Calculated properties

compound; space group; system; functional; remark; result
GdLiOS; P4/nmm, #129; biaxially strained by -0.5% in the (001) plane; DFT-PBE; -; cell volume per atom 16.1 A^3/atom
HgSiNP; P3m1, #156; uniaxially strained by +0.75% along [112̄0]; rSCAN; -; cell volume per atom 17.3 A^3/atom
In₂Al₃As₃Sb₂; Cm, #8; -; DFT-PBE; -; cell volume per atom 28.6 A^3/atom
InGaO3; R3m; on the lattice of InAlO3; DFT-PBE; doubtful; density of states N(E) averaged over approximately EF ± 0.2 eV 0.141 states/eV per atom